Simulation summary

Calculations on Zn_{Ga} in GaAl3PAs3 [Pmm2] (1 in 4) with SCAN+rVV10 (remark: doubtful: it includes the strain energy of another functional's geometry) yield a substitution energy of 0.96 eV.
With r²SCAN+SOC, we obtain for the (001) surface of ZrTiSi [I4/mmm] (22.0 Å film) a work function of 3.25 eV.
Calculations on Hf substituting for Zr in ZrPt5Sb [P4/mmm] (1 in 4) with MACE-MPA-0 (machine-learned potential) yield a substitution energy of -0.27 eV.
With DD-RSH-CAM, we obtain for Se substituting for N (site 1 of 4) in Sr2TaN3 [C2/c] (1 in 12) a theoretical widest gap near the Fermi level of 2.181 eV, a theoretical gap between filled and empty levels of 1.117 eV, a net spin moment of the cell of 1 μB and a largest spin moment on one atom of 0.270 μB.
With HSE06, we obtain for Li_{i}⁰ in sodium lanthanum titanium oxide (NaLaTi2O6) [Pmn21] (40-atom cell) a theoretical widest gap near the Fermi level of 3.645 eV and a theoretical gap between filled and empty levels of 0.000 eV.
Calculations on chromium titanium selenide (Cr4TiSe8) [P-3m1] with PBEsol+DMFT yield a largest lasting moment of a d shell in the paramagnet of 3.236 μB and a largest instantaneous moment of a d shell of 3.483 μB.
Calculations on a (100) slab of titanium manganese oxide (TiMnO4) [I-4m2] (7.4 Å film) with PBEsol yield an electron affinity of 5.82 eV.
With OFR2, we obtain for Rh_{Cr} in L12 CrPt3 (1 in 8) (remark: doubtful: it includes the strain energy of another functional's geometry) a substitution energy of 1.34 eV.
Calculations on a (11-20) slab of Al4AsSb3 [P3m1] (10.6 Å film) with LDA yield an ionization energy of 5.07 eV.
With HSEsol, we obtain for the (010) surface of BaLa5Sb6 [C2/m] (6.9 Å film) a work function of 3.90 eV.
With PBEsol, we obtain for a (11-20) slab of In3GaPAs3 [P3m1] (4.2 Å film) a surface energy of 0.46 J/m2.
Calculations on Li8O2BrCl3 [Amm2] with RPA@r²SCAN yield a formation energy of -2.02 eV/atom.
With PBEsol, we obtain for Te substituting for B in YB6 [Pm-3m] (1 in 24) a lattice constant a of 4.215 Å, a mean distance from the doped site to its 5 nearest neighbours of 2.372 Å and a change in volume per atom of 10.52 %.
Calculations on a neutral Ir-on-Ti antisite in CaTi2IrO8 [Cmmm] (24-atom cell) with HSE06 yield a density of states within about 0.4 eV of the Fermi level of 0.251 states/eV per atom.
Calculations on a (100) slab of titanium niobium germanide (Ti2NbGe2) [P4/mbm] (6.8 Å film) with r²SCAN+D3(BJ) yield a density of states within about 0.2 eV of the Fermi level of 0.900 states/eV per atom.
Calculations on the (11-20) surface of HfZrBiSb [P-3m1] (4.1 Å film) with PET-OMAD-S (machine-learned potential) yield a surface energy of 0.84 J/m2.
With r2SCAN, we obtain for a (100) slab of H2InPO5 [P-1] (10.4 Å film) a theoretical smallest direct gap of 2.550 eV.
Calculations on the (100) surface of RuWO5 [Pmma] (3.8 Å film) with mBEEF yield a theoretical band gap of 0.00 eV.
Calculations on titanium chromium aluminum carbide (Ti4CrAlC2) [P-6m2] with r2SCAN yield an elastic constant C13 of 46.30 GPa, an elastic constant C33 of 229.1 GPa, an elastic constant C44 of 81.85 GPa, a largest spin moment on one atom of 3.135 μB, a Poisson's ratio (Hill average) of 0.183 and a longitudinal speed of sound in a polycrystal of 7.579 km/s.
With PBEsol, we obtain for v_{Al}⁰ in intermetallic Ta2WAl [P4/mmm] (32-atom cell, from the pure elements) a formation energy of 2.71 eV.
With HSE06, we obtain for Ta_{Sc} in intermetallic ScAl2 [P63/mmc] (1 in 12) a density of states within about 0.4 eV of the Fermi level of 0.415 states/eV per atom.
With HSE06, we obtain for K3InBr4 [I4/mmm] a formation energy of -1.63 eV/atom.
Calculations on a (100) slab of Si2GeSn [P2/m] (13.3 Å film, hydrogen-capped) with r2SCAN yield a distance between the film's outermost nuclei other than H of 11.06 Å and a shortest distance between two atoms other than H of 2.362 Å.
With LDA, we obtain for intermetallic Hf3CuGa3 [C2/m] a density of states within about 0.4 eV of the Fermi level of 0.577 states/eV per atom.